Calculated properties

Compound & Space group & Case & Method & Remark & Transverse Lorentz-force magnetoresistance Δρ/ρ (mean over three axes, B × MFP = 100 T nm) [%] & Transverse Lorentz-force magnetoresistance Δρ/ρ (mean over three axes, B × MFP = 1000 T nm) [%] & Longitudinal orbital MR ratio [ρ(B) − ρ(0)]/ρ(0) at Bℓ = 100 T nm, three-axis mean [%] & Longitudinal orbital MR ratio [ρ(B) − ρ(0)]/ρ(0) at Bℓ = 1000 T nm, three-axis mean [%] \\
\hline
potassium copper selenide KCu4Se3 & P4/mmm & r2SCAN-optimized geometry & LAK + Boltzmann transport with a constant mean free path & not checked against measurements & 0.94 & 40 & 0.32 & 4.8 \\
barium platinum germanide BaPtGe3 & I4mm & r2SCAN-optimized geometry & r²SCAN + spin-orbit coupling + Boltzmann transport with a constant mean free path & not checked against measurements & 1.4 & 39 & 0.70 & 13 \\
fluorite-type NbH2 & Fm-3m & r2SCAN structure & HSE06 + Boltzmann transport with a constant mean free path & not checked against measurements & 0.46 & 14 & 0.11 & 3.5 \\
yttrium nickel boride YNi2B2 & C2/c & structure optimized with r2SCAN, axes chosen so that a > c > b & PBEsol + Boltzmann transport with a constant mean free path & not checked against measurements & 1.4 & 44 & 0.68 & 18 \\
zirconium nickel phosphide ZrNiP2 & P4/nmm & r2SCAN-optimized geometry & r²SCAN + Boltzmann transport with a constant mean free path & not checked against measurements & 2.8 & 76 & 1.7 & 21 \\
lutetium nickel germanide LuNiGe & Pnma & DFT-r2SCAN optimised structure, b_0 < a_0 < c_0 & r²SCAN + Boltzmann transport with a constant mean free path & not checked against measurements & 2.1 & 43 & 1.3 & 23 \\
dizirconium silicide (Zr2Si) & I4/mcm & r2SCAN-optimized geometry & HSE06 + Boltzmann transport with a constant mean free path & not checked against measurements & 2.3 & 68 & 0.84 & 15 \\
lanthanum iridium germanide La2Ir3Ge5 & Ibam & r2SCAN-optimized geometry with lattice parameters c < a < b & PBEsol + Boltzmann transport with a constant mean free path & not checked against measurements & 6.2 & 110 & 2.6 & 32 \\
orthorhombic OsB2 & Pmmn & r2SCAN structure, axes a < c < b & LAK + Boltzmann transport with a constant mean free path & not checked against measurements & 0.59 & 23 & 0.16 & 6.0 \\
LiLuSn & P63mc & r2SCAN structure & r²SCAN + spin-orbit coupling + Boltzmann transport with a constant mean free path & not checked against measurements & 12 & 270 & 6.0 & 59 \\
Ni3S2 & R32 & r2SCAN structure & LAK + Boltzmann transport with a constant mean free path & not checked against measurements & 0.31 & 16 & 0.098 & 5.1 \\
yttrium osmium boride YOsB4 & Pbam & r2SCAN-optimized geometry with lattice parameters c < a < b & HSE06 + Boltzmann transport with a constant mean free path & not checked against measurements & 1.7 & 51 & 0.61 & 11 \\
intermetallic Zr2Be17 & R-3m & r2SCAN-optimized geometry & PBEsol + Boltzmann transport with a constant mean free path & not checked against measurements & 3.3 & 68 & 2.0 & 30 \\
NaCl-type mercuric telluride & - & r2SCAN-optimized geometry & LAK + Boltzmann transport with a constant mean free path & not checked against measurements; without dispersion, so weakly bound layers or chains may lie too far apart; the lattice has imaginary phonons at 295 K in one or more functionals & 1.1 & 46 & 0.35 & 5.8 \\
niobium tetratelluride (NbTe4) & P4/mcc & r2SCAN-optimized geometry & LAK + Boltzmann transport with a constant mean free path & not checked against measurements; without dispersion, so weakly bound layers or chains may lie too far apart & 1.4 & 36 & 0.81 & 23 \\
intermetallic LuCu5 & F-43m & r2SCAN-optimized geometry & LAK + Boltzmann transport with a constant mean free path & not checked against measurements & 3.9 & 71 & 2.0 & 31 \\
calcium rhodium germanide CaRh2Ge2 & I4/mmm & r2SCAN-optimized geometry & LAK + Boltzmann transport with a constant mean free path & not checked against measurements & 0.41 & 14 & 0.14 & 6.3 \\
intermetallic LuPtIn & P-62m & r2SCAN-optimized geometry & r²SCAN + Boltzmann transport with a constant mean free path & not checked against measurements & 3.1 & 52 & 1.1 & 17 \\
HfIrSn & P-62m & r2SCAN structure & LAK + Boltzmann transport with a constant mean free path & not checked against measurements & 1.0 & 43 & 0.43 & 10 \\
YNiGa4 & Cmcm & r2SCAN structure, axes a < c < b & r²SCAN + Boltzmann transport with a constant mean free path & not checked against measurements & 2.6 & 52 & 1.3 & 20 \\
YRh2B2C & I4/mmm & r2SCAN-optimized geometry & r²SCAN + spin-orbit coupling + Boltzmann transport with a constant mean free path & not checked against measurements & 0.76 & 21 & 0.24 & 8.5 \\
silver subfluoride (Ag2F) & P-3m1 & r2SCAN-optimized geometry & r²SCAN + Boltzmann transport with a constant mean free path & not checked against measurements & 0.13 & 10 & 0.031 & 2.5 \\
strontium zinc antimonide SrZnSb2 & Pnma & structure optimized with r2SCAN, axes chosen so that a > c > b & PBEsol + Boltzmann transport with a constant mean free path & not checked against measurements; without dispersion, so weakly bound layers or chains may lie too far apart; its Fermi surface is small, so slight doping could change this greatly & 7.7 & 210 & 1.3 & 15 \\
Nb3Rh & Pm-3n & r2SCAN structure & HSE06 + Boltzmann transport with a constant mean free path & not checked against measurements & 1.4 & 27 & 0.64 & 4.8 \\
ScPt2Si & Cmcm & r2SCAN structure, axes a < c < b & LAK + Boltzmann transport with a constant mean free path & not checked against measurements & 0.69 & 23 & 0.25 & 6.7 \\
BaMg2Sn2 & P4/nmm & r2SCAN structure & HSE06 + Boltzmann transport with a constant mean free path & not checked against measurements & 4.4 & 110 & 1.1 & 8.3 \\
Nb2Se3 & P21/m & r2SCAN structure, axes b < a < c & LAK + Boltzmann transport with a constant mean free path & not checked against measurements & 3.2 & 69 & 1.6 & 27 \\
intermetallic LaCoAl4 & Pmma & structure optimized with r2SCAN, axes chosen so that a > c > b & r²SCAN + spin-orbit coupling + Boltzmann transport with a constant mean free path & not checked against measurements & 3.5 & 86 & 0.83 & 8.6 \\
intermetallic Li2CuSn2 & I4_1/amd & r2SCAN-optimized geometry & r²SCAN + spin-orbit coupling + Boltzmann transport with a constant mean free path & not checked against measurements & 2.0 & 46 & 0.83 & 17 \\
CsCl-type CuBe & - & r2SCAN-optimized geometry & PBEsol + Boltzmann transport with a constant mean free path & not checked against measurements & 0.25 & 9.5 & 0.088 & 4.9 \\
rhodium boride Rh7B3 & P6_3mc & r2SCAN-optimized geometry & HSE06 + Boltzmann transport with a constant mean free path & not checked against measurements & 4.0 & 62 & 1.1 & 15 \\
intermetallic Li2Ga & Cmcm & r2SCAN-optimized geometry with lattice parameters c < a < b & HSE06 + Boltzmann transport with a constant mean free path & not checked against measurements & 1.1 & 22 & 0.17 & 6.3 \\